Compound  Case  Theory  Remark  Result
dehydrated surface of amorphous SiO₂ bearing strained, exposed Si centers and 1.4 free OH groups per square nanometer  reaction [C6H6N]* + Ru(tmm)(CO)3 → [C6H6N]Ru(tmm)(CO)2* + CO (Ru(tmm)(CO)3 = tricarbonyl(trimethylenemethane)ruthenium) at a full inhibitor layer of aniline (bound by aniline → C6H6N* + H*; 1.4 per nm²), 1.45 nm² surface unit cell  HSE06-D3(BJ)//r2SCAN+rVV10  not checked against measurements; an unconfirmed saddle; one patch of a glass that a learned potential made; the slab has a lower form  apparent activation energy relative to the separated reactants 1.13 eV; transition-state energy relative to the adsorbed state 1.87 eV
clean W(110)  reaction HfCl4 → HfCl3* + Cl* at a full inhibitor layer of (dimethylamino)dimethyl(octyl)silane (bound by SiMe2(nOct)(NMe2) → SiC11H26N* + CH3*; 1.3 per nm²), less one molecule per cell,, 1.48 nm² surface unit cell  rev-vdW-DF2//r2SCAN+rVV10  not checked against measurements  apparent activation energy relative to the separated reactants -2.26 eV; transition-state energy relative to the adsorbed state -0.02 eV; shift of the transition-state energy by the inhibitor, inhibited less uninhibited surface, each at its best site 0.36 eV; adsorbed-product state energy with respect to the isolated reactants -2.52 eV